Calculated properties

triclinic C6H6Br2N2O (P-1, No. 2) / rVV10 / unit-cell edge length a 7.324 Å / b lattice parameter 7.539 Å / length of lattice vector c 7.732 Å / mass per unit volume 2.326 g/cm^3 / avg. NN distance rNN 1.283 Å